Computed values

At the DFT-PBE level, F$_{\mathrm{O}}$ (next to 1 Zr) in ordered PbZr$_{0.5}$Ti$_{0.5}$O$_3$ (Pm) (1/18 substitution) shows a unit cell dimension a of 4.065 Å, a b lattice parameter of 8.091 Å, a lattice constant c of 4.381 Å, an average nearest-neighbor distance at the doped site of 2.146 Å and a relative change in volume per atom of 0.471 %.
At the HSE06@PBE level, a neutral Ge-on-Hf antisite in Hf2ZrGeO8 (P2/m) (24-atom cell) shows a theoretical max. energy gap near E$_F$ of 3.940 eV and a theoretical E$_{gap}$ (HOMO-LUMO) of 3.940 eV.
At the DFT-r2SCAN level, Sb substituting for Sn in Si2GeSn (P-6m2) (1 in 8) shows a substitutional energy of 0.43 eV.
At the HSE06@PBE level, the (100) surface of In3P2As (Imm2) (4.2 Å film) shows a theoretical minimum direct band gap of 2.327 eV.
According to DFT-r2SCAN, PtK$_2$C$_2$ (P-3m1) has an atomic volume of 23.7 Å^3/atom.
According to DFT-PBE, the (10-10) surface of GaSc2N3 (P-3m1) (10.9 Å film) has an average nearest-neighbor distance of 2.064 Å, a slab thickness between the outermost nuclei of 9.827 Å and a smallest interatomic separation of 1.909 Å.
At the DFT-HSE06 level, the (11-20) facet of Zn$_2$SrAs$_2$ (P-3m1) (d$_{slab}$ = 8.5 Å) shows a theoretical minimum direct band gap of 1.474 eV.
At the DFT-PBEsol level, CdLi$_2$Cl$_4$ (Fd-3m) shows an electron effective mass of 0.40 mₑ.
According to DFT-r2SCAN, the (100) surface of Hf3Ge2 (P4/mbm) (10.6 Å film) has a WF of 3.88 eV.
At the PET-OMat-S (machine-learned potential) level, the (11-20) facet of AlB$_2$P$_3$ (P3m1) (d$_{slab}$ = 6.8 Å) shows a specific surface energy of 0.92 J/m^2.
At the LAK level, Sn$_2$CuCo (P-3m1) (remark: doubtful: it includes the strain energy of another functional's geometry) shows an enthalpy of formation of 0.28 eV per atom.
At the DFT-HSE06 level, chalcopyrite GaCuSe$_2$ shows a theoretical minimum direct band gap of 1.351 eV. Measurements on GaCuSe2 (I-42d) find a band gap of 1.7 eV (chalcopyrite, 298 K).
According to DFT-PBE, the (010) surface of HfZrNiP (P21/m) (7.2 Å film) has an average DOS within approximately ±0.2 eV of the Fermi level of 0.856 states/eV per atom.
According to DFT (LDA), TaFeP (Pnma) has an atomic volume of 12.1 Å^3/atom.
At the PET-OMat-S (machine-learned potential) level, the (100) facet of InCo$_2$Zr$_2$ (P4/mbm) (d$_{slab}$ = 7.1 Å) shows a specific surface energy of 1.55 J/m^2.
At the DFT-PBE level, the (11-20) facet of CdBe$_3$S$_2$Te$_2$ (R3m) (d$_{slab}$ = 7.8 Å) shows an electron affinity χ of 3.52 eV.